Calculated properties

At the r2SCAN level, RbKC2O2 in Cmcm shows a mean electron effective mass of 0.64 m_e. At the r2SCAN level, ordered PbS0.6Se0.4 in C2/m, no. 12 (remark: doubtful) shows a mean electron effective mass of 0.16 m_e. According to PBEsol+D3(BJ), an isolated sheet of LiO2Cl in P42/ncm, no. 138 (1L) has a mean electron effective mass of 1.42 m_e. According to GAM, ordered AuInTe1.75Se0.25 in Cm, no. 8 has a mean electron effective mass of 0.25 m_e. According to r2SCAN, Ra2IBr7 in P1 (remark: doubtful) has a mean electron effective mass of 1.78 m_e. According to HSEsol, a sheet of MgBrAt in C2/m (2 layers) has a mean electron effective mass of 0.23 m_e. At the rSCAN level, CdIn2GeN4 in I-42m shows a mean electron effective mass of 0.07 m_e. At the GLLB-SC level, a sheet of Pb2STe shows a mean electron effective mass of 0.28 m_e. According to PBEsol, Ba3Zr2O7 in I4/mmm, no. 139 has a mean electron effective mass of 0.51 m_e. At the PBEsol level, MgPb7Se8 in C2/m, no. 12 shows a mean electron effective mass of 0.17 m_e. At the r²SCAN+D3(BJ)-ATM level, an isolated sheet of InSbS3 in C2/m, no. 12 (2-layer slab) shows a mean electron effective mass of 0.47 m_e. At the r2SCAN level, ordered Zn0.2Cd0.8S0.4Te0.6 in Cm, no. 8 shows a mean electron effective mass of 0.11 m_e. According to PBEsol, ordered Sr2Sn0.5Si0.5O4 in F222, no. 22 has a mean electron effective mass of 0.43 m_e. According to EV93, Ba2PN3 in P-1, no. 2 has a mean electron effective mass of 0.69 m_e. At the HSE06 level, ordered HMg0.5Hg0.5OF in Pm, no. 6 shows a mean electron effective mass of 0.47 m_e. According to BLYP, ordered ZnZr0.5Ti1.5O5 in Cm, no. 8 has a mean electron effective mass of 2.76 m_e. According to HISS, an isolated sheet of BiRhBr6 in C2, no. 5 (3-layer slab) has a mean electron effective mass of 3.55 m_e. At the LAK level, AgTeI in C2/m, no. 12 (remark: doubtful) shows a mean electron effective mass of 0.26 m_e. At the r²SCAN+D3(BJ) level, ordered Hf0.5Zr0.5Se3 in P-1, no. 2 shows a mean electron effective mass of 0.42 m_e. At the HLE17 level, ordered AgBS0.5Se1.5 in C2, no. 5 shows a mean electron effective mass of 0.21 m_e. At the r²SCAN+D4 level, In3Ga3SeTe5 in Cm, no. 8 shows a mean electron effective mass of 0.22 m_e. According to PBEsol, ordered Sn2HgSeS0.5Te1.5 in Pm, no. 6 has a mean electron effective mass of 0.16 m_e. According to r2SCAN, Pb2Cd2SnSe5 in R-3m, no. 166 has a mean electron effective mass of 0.19 m_e. At the HSE06 level, ordered Ca2Mg0.5Cd0.5PAs in Cm, no. 8 shows a mean electron effective mass of 0.36 m_e. According to r2SCAN, ordered CsK0.5Rb0.5As3 in Fmm2, no. 42 (remark: doubtful) has a mean electron effective mass of 0.57 m_e. According to r2SCAN, Na2ZrTeO6 in R-3, no. 148 has a mean electron effective mass of 0.52 m_e. According to HISS, an isolated sheet of CoSeBr in C2/m, no. 12 (1L) has a mean electron effective mass of 0.53 m_e. According to r2SCAN, Ag2In2TeSe3 in C2 has a mean electron effective mass of 0.06 m_e. According to PBEsol, MgAsP in Pna21, no. 33 has a mean electron effective mass of 0.48 m_e. At the TASK level, Th4PNAs2O2 in Pm, no. 6 shows a mean electron effective mass of 0.71 m_e. At the HSE06+D3 level, an isolated sheet of ordered In0.25Ga0.75Se0.75S0.25 in Pm, no. 6 (2-layer slab) shows a mean electron effective mass of 0.18 m_e. According to r2SCAN, Sr2SnP2 in Cmc21 has a mean electron effective mass of 0.31 m_e.